DFT results

1. beta-WB, uniaxially strained by -1.6% along [010]: PET-OMat-S (machine-learned potential) energy relative to the unstrained cell 3.315 meV/atom, uniaxial stress, positive in tension -6.250 GPa
2. molybdenum manganese selenide MoMn₃Se₄ (space group P-43m), using the MoMn₃Te₄ cell parameters: PBEsol (remark: doubtful) magnetic moment 1.37 μB/atom